Computed values

compound  case  theory  remark  result
Si2H6 adsorbed on Si-terminated Mo3Si(110) precovered with 8.9 Cl per nm²  A = 1.35 nm²  rev-vdW-DF2  an adsorbed state may be short-lived  longest intra-adsorbate Si-H bond length 1.50 Å; d(Si–Si) in the adsorbate 2.34 Å
SiH4* on Ni/Si-terminated NiSi(111) with 1.9 EtCp/nm²  A = 1.54 nm²  rev-vdW-DF2  an adsorbed state may be short-lived  longest intra-adsorbate Si-H bond length 1.50 Å
Si3H8 adsorbed on Si-terminated NbSi2(10-12) precovered with 5.2 I per nm²  1.53 nm² cell  rev-vdW-DF2  an adsorbed state may be short-lived  longest intra-adsorbate Si-H bond length 1.50 Å; d(Si–Si) in the adsorbate 2.35 Å